* NbW2Mo (space group Immm, orthorhombic): r²SCAN N(EF) including spin-orbit coupling 0.39 per eV per atom
* Sc4PTe2S (space group P2/m, monoclinic): r²SCAN N(EF) including spin-orbit coupling 0.45 per eV per atom
* Sc3SbN2 (space group P63/mmc): r²SCAN N(EF) including spin-orbit coupling 0.40 per eV per atom
* Y3Mg3PtCuGa (space group P-6, hexagonal): r²SCAN N(EF) including spin-orbit coupling 0.71 per eV per atom
* Ca2IrPd3Sb4 (space group P-4m2, tetragonal): r²SCAN N(EF) including spin-orbit coupling 0.55 per eV per atom
* MgAu3Zn2 (space group P4/mmm, tetragonal): r²SCAN N(EF) including spin-orbit coupling 0.23 per eV per atom
* Pt5Cu2Si (space group Pbam, orthorhombic): r²SCAN N(EF) including spin-orbit coupling 0.55 per eV per atom, cohesive energy with SOC 5.11 eV/atom
* Hf3S4 (space group Cmmm, orthorhombic): r²SCAN N(EF) including spin-orbit coupling 0.41 per eV per atom, cohesive energy with SOC 5.89 eV/atom
* TiIrGe (space group P-6m2, hexagonal): r²SCAN N(EF) including spin-orbit coupling 0.46 per eV per atom
* Ca2Au9Sn (space group R-3m, rhombohedral): r²SCAN N(EF) including spin-orbit coupling 0.26 per eV per atom
* HfZr5Zn6 (space group Cmmm, orthorhombic): r²SCAN N(EF) including spin-orbit coupling 0.16 per eV per atom, cohesive energy with SOC 3.87 eV/atom
* Ba2Au4Ge3Bi (space group P-4m2): r²SCAN N(EF) including spin-orbit coupling 0.46 per eV per atom
* Hf3ZrPt4 (space group Pm, monoclinic): r²SCAN N(EF) including spin-orbit coupling 0.54 per eV per atom, cohesive energy with SOC 6.73 eV/atom
* Mn3FeIr12 (space group P4/mmm, tetragonal): r²SCAN N(EF) including spin-orbit coupling 0.84 per eV per atom, cohesive energy with SOC 5.89 eV/atom
* La6Fe2Au (space group Immm, orthorhombic): r²SCAN N(EF) including spin-orbit coupling 0.84 per eV per atom
* Sr3Al2Sn4 (space group C2/m): r²SCAN N(EF) including spin-orbit coupling 0.08 per eV per atom